First-principles data

rev-vdW-DF2 gives the band of the rock of CH3 bonded to Si (the highest in wavenumber of 3 such; 2 modes per cell) at the reacting site after the step O-H* + SiMe3(OMe) → O-SiMe2(OMe)* + CH4 on α-cristobalite SiO2(101) with 4.9 single silanols per nm² (1.6 nm² cell) (remark: such values missed their lab check in r2SCAN+rVV10; the product may have lower forms) a harmonic freq. (intensity-weighted avg.) of 822 1/cm.

r2SCAN+rVV10 predicts that the band of the antisymmetric Ge-H stretch of GeH3 bonded to Ge (2 modes per cell) at the reacting site after the step Ge2H6(g) → GeH3* + GeH3* (at two bonded surface atoms (bare Ge and bare Ge)) on H-terminated Si(110) (apart from the reaction site) (cell covering 1.3 square nanometres) (remark: the product may have lower forms) has a harmonic freq. (intensity-weighted avg.) of 2131 1/cm, a band position with Morse anharmonic correction of 2054 1/cm and a harmonic wavenumber after deuteration (H → D) of 1520 1/cm.